First-principles data

Task: estimate the SevenNet-0 (machine-learned potential) result for ZrGeSi₂N₄O₂ (P1, #1).
Answer: compression modulus 95 GPa

Q: What does DFT-PBE give for RbNiCl3 (P63/mmc)?
A: The compression modulus is 16 GPa.